Simulation summary

At the r2SCAN level, ScTi2Co2 [P4/mbm] shows a magnetic moment per atom of 0.00 μB/atom.